First-principles data

oxygen vacancy with F added, close to the interface between SiO2 and 4H-SiC(11-20), within non-crystalline SiO2, 0.6 Å from interface no. 1; HISS (remark: one site in one model; shallow levels aren't counted); stable charge with the Fermi level at the VBM of 4H-SiC 1 e; stable charge with the Fermi level at the CBM of 4H-SiC -1 e